DFT results

B solute at the bcc W Σ17(530)[001] STGB, at interstitial sites, 1.14 atoms nm⁻² of solute
functional: PBEsol+SOC + Landauer transport
remark: the same calculation in r2SCAN missed its lab check on pure metals' clean boundaries; may not be converged
solute contribution to the specific grain boundary resistance: -0.080 fΩ m²
area-normalized resistance: 1.55 fΩ m²
average electron reflection coefficient: 54.7 %
Landauer G/A: 0.3538 ×10¹⁵ S/m²

W solute at the bcc Mo Σ17(530)[001] STGB, on Mo sites, solute coverage 1.15 atoms/nm²
functional: PBEsol + Landauer transport
remark: the same calculation in r2SCAN missed its lab check on pure metals' clean boundaries; the solute hardly binds there; the solute's site lies off the boundary plane; may not be converged
solute contribution to the specific grain boundary resistance: 0.007 fΩ m²
area-normalized resistance: 0.819 fΩ m²
average electron reflection coefficient: 50.3 %
Landauer G/A: 0.6146 ×10¹⁵ S/m²